At the rev-vdW-DF2 level, Mn-doped Cu(110) (one substitutional dopant, site 3.7 Å below the surface) shows a height of Mn above the clean surface's top atoms of -3.72 Å, a displacement of Mn from the lattice site of 0.02 Å, a distance from Mn to the nearest Cu of 2.56 Å, a Bader charge of Mn of 0.54 e, a change in the slab's magnetic moment of 3.7 μB and a largest displacement of a host atom of 0.05 Å.